Calculated properties

Formula & Symmetry & System & Theory & Remark & Result \\
\hline
Al2 As3 Ga1 Ge1 Si1 & R3m, rhombohedral & (11-20) slab & r²SCAN & - & specific surface energy 0.94 J/m2 \\
Br1 Ca2 F5 Th1 & R-3m, rhombohedral & - & r2SCAN+rVV10 & - & mass density 5.35 g/cm3; E$_{hull}$ (compound itself excluded from the hull) 106 meV/atom; cohesive energy of the solid 5.52 eV atom⁻¹ \\
Cs1 Sc1 Se2 & R3m, rhombohedral & (01-18) slab & r²SCAN & - & specific surface energy 0.33 J/m2 \\
NbO(AsO4) & P4/n & neutral O vacancy & r2SCAN0 & - & total magnetic moment change ΔM upon vacancy formation 0.00 μB \\
Os4GeSi3 & R3 & (12-32) surface & r²SCAN & may be polar & specific surface energy 2.29 J/m2 \\
Ca3 N1 Sb1 & P6$_{3}$/mmc, hexagonal & - & r²SCAN & - & shear modulus G 44 GPa; Young's modulus (Y) 103 GPa \\
Ac1 As1 Ba4 S4 & I4/m, tetragonal & - & HSE & - & theoretical smallest direct gap 1.41 eV; theoretical band gap including spin-orbit coupling 1.41 eV \\
Li4MgGe2Se7 & Cc & - & r²SCAN & - & heat of formation -1.00 eV atom⁻¹ \\
Al1 Bi1 O3 & R-3, rhombohedral & - & r²SCAN & - & shear modulus G 27 GPa; Young's modulus (Y) 64 GPa \\
Sr2GdRuO6 & P21/c & interstitial He & r²SCAN & in a cell of 20 atoms & binding energy of a single interstitial He atom -1.29 eV; V(host + one He atom) − V(host) 6.9 Å³ \\
Au1 O2 Rb1 & Cmcm, orthorhombic & - & G₀W₀@r2SCAN (with r2SCAN's spin-orbit coupling added) & - & theoretical E$_{g}$^dir (G0W0+SOC) 4.57 eV; theoretical energy difference between the lowest direct and fundamental quasiparticle gaps (G₀W₀ including spin–orbit coupling) 0.46 eV \\
Nd2 O12 Pa3 Sm1 & Imma, orthorhombic & - & r²SCAN & - & heat of formation -3.95 eV atom⁻¹ \\
Ca1 O5 Re1 Tl1 & Cmcm, orthorhombic & - & r²SCAN & - & mass density 6.56 g/cm3; E$_{hull}$ (compound itself excluded from the hull) -14 meV/atom; cohesive energy of the solid 5.33 eV atom⁻¹ \\
cubic perovskite AgNiF$_{3}$ & - & - & r2SCAN+U & - & B$_{0}$ 103 GPa \\
Li3Ag15IBr17 & P31m & - & HSE & - & theoretical band gap E$_{g}$ 1.78 eV \\
B2 Fe3 O6 & Pnnm, orthorhombic & - & HSE & - & volume per atom 9.9 Å³/atom \\